DFT results

* BN in the cubic F-43m structure with 1.56% of the N atoms replaced by Si (1.3×10²¹ cm⁻³), ordered neutral dopants, r2SCAN lattice parameters of the pristine host, site symmetry 3m, spin-orbit coupling neglected: LAK on r2SCAN geometries (remark: not checked against measurements; another form is close in energy, and other methods may prefer it) calculated mean energy of the second-lowest majority-spin impurity band in the gap (above the valence band edge) 1.62 eV, calculated bottom of the second-lowest majority-spin impurity band in the gap (above the valence band edge) 1.49 eV, calculated top of the second-lowest majority-spin impurity band in the gap (above the valence band edge) 1.81 eV, filling of the second-lowest majority-spin impurity band in the gap 100 %, share on Si of the second-lowest majority-spin impurity band in the gap 26 %, share on Si's neighbors of the second-lowest majority-spin impurity band in the gap 31 %